DFT-r2SCAN predicts that tetragonal CuSiP2 in I-42d, no. 122 has a formation energy from the elements of -0.2 eV/atom.